Computed values

SiPb in P63mc, (10-10) surface, 7.7 Å film; PBE; workfunction: 4.4 eV
Zr₃GeO₈ in I4̄2m, #121, neutral point defect V_O (3-fold site), simulation box of 24 atoms; PBE; mean outward displacement of first-shell atoms from the defect site: -0.027 Å; greatest distance moved by any host atom: 0.178 Å
(001) PtSn4-type IrSn₄ surface, t_film = 9.5 Å; PBEsol; ⟨dNN⟩: 2.643 Å; distance between the top and bottom atomic planes of the slab: 8.338 Å; shortest interatomic contact: 2.572 Å
Fe₂RhCo in Fm3̄m, #225; MACE-MPA-0 (machine-learned potential); G_VRH: 85.77 GPa; aggregate Young's modulus Y (VRH): 227.2 GPa; stiffness matrix element C11: 279.8 GPa; stiffness matrix element C12: 183.8 GPa; stiffness matrix element C44: 126.5 GPa; Poisson's ratio (Voigt–Reuss–Hill average): 0.325
TiO2 in P3121, F substituting for O, 1 in 18; r2SCAN+D3(BJ)-ATM; M_tot per cell: 0.998 μ_B; largest local spin magnetic moment μ_spin: 0.210 μ_B
alpha-SnO in P4/nmm, neutral O vacancy, under -0.75% of biaxial strain in the (001) plane, 32-atom cell, O-rich; PBE+D3(BJ); defect formation energy: 3.8 eV
tantalum pentoxide in Cmmm, #65, neutral point defect Oᵢ, simulation box of 28 atoms; HSE06@PBE; theoretical width of the largest electronic gap close to EF: 4.013 eV; theoretical energy separation between the highest filled and lowest empty states: 4.013 eV; vs experimental value: undoped Ta2O5 (phase not stated): band gap 4.2 eV (300 K)
ScBi2FeO6 in R3; LDA (remark: not the ground state); largest local spin magnetic moment μ_spin: 4.078 μ_B
rock-salt TiC in Fm-3m, (001) surface, 17.2 Å film; PW91 (remark: doubtful: it includes the strain energy of another functional's geometry); surface energy σ: 1.6 J/m^2; vs experimental value: TiC (Fm-3m): mean surface energy 1.19 J/m² (polycrystal)
LuScSi₂O₇ in C2, #5; HSE06; theoretical width of the largest electronic gap close to EF: 6.754 eV; theoretical energy separation between the highest filled and lowest empty states: 6.754 eV
HfZrSeS3O2, sheet; LDA (remark: doubtful); ionization potential: 5.3 eV
MoSeTe in P6̄m2, #187; rev-vdW-DF2; length of lattice vector a: 3.416 Å; lattice constant c: 13.54 Å
(110) Fe₂CoNi surface in Pmmm, #47, t_film = 6.1 Å; PBEsol; workfunction: 5.0 eV
Hg in Im-3m, (001) surface, 5.7 Å film; WC; theoretical min. direct gap: 0.902 eV
(112̄0) ordered AlP₀.₄As₀.₆ surface in R3m, #160, t_film = 4.0 Å; PBE+D4 (remark: doubtful: it includes the strain energy of another functional's geometry); surface energy σ: 0.8 J/m^2
(110) chalcopyrite silver aluminum selenide surface in I4̄2d, #122, t_film = 4.3 Å; r2SCAN; electron affinity: 3.4 eV
ζ′-Au₅Sn, point defect Pd_Au (next to 10 Au and 2 Sn), 20% Pd substitution; r2SCAN; length of lattice vector a: 5.113 Å; lattice constant c: 14.19 Å; ⟨dNN⟩ (dopant site, 12-fold coordination): 2.930 Å; lattice volume change on a per-atom basis: -3.000 %
ordered Sn₀.₅Si₀.₅C in P4̄m2, #115, point defect N_C, 6.25% N substitution; PBEsol; length of lattice vector a: 3.288 Å; lattice constant c: 4.747 Å; ⟨dNN⟩ (dopant site, 4-fold coordination): 2.061 Å; lattice volume change on a per-atom basis: -0.388 %
ordered Sc₀.₅In₀.₅N in Pmmn, #59; PBEsol; enthalpy of formation: -0.9 eV/atom
W₂MoVS₈ in Pmm2, #25, neutral point defect S_W (site 1 of 2), simulation box of 24 atoms; PBE+D3(BJ); density of states within about 0.4 eV of the Fermi energy: 0.387 states/eV per atom
Ta₂VN₃ in P6̄, #174, point defect Nb_Ta (6-fold site), biaxial ε∥ = -2.25% on (0001), 8.33% Nb; LDA (remark: doubtful); density of states within about 0.4 eV of the Fermi energy: 0.196 states/eV per atom
(010) TiTaGe₂ surface in Amm2, #38, t_film = 4.5 Å; PET-OMat-S (machine-learned potential) (remark: doubtful); surface energy σ: 1.4 J/m^2
MgCd₅Se₃Te₃ in P3m1, #156, point defect P_Te (next to 3 Cd and 1 Mg), sublattice concentration 1/9; SevenNet-l3i5 (machine-learned potential); substitutional energy: 1.0 eV
(001) CdBiS₂Cl surface in Pnma, #62, t_film = 12.5 Å; PBEsol; ⟨dNN⟩: 2.555 Å; distance between the top and bottom atomic planes of the slab: 10.98 Å; shortest interatomic contact: 2.450 Å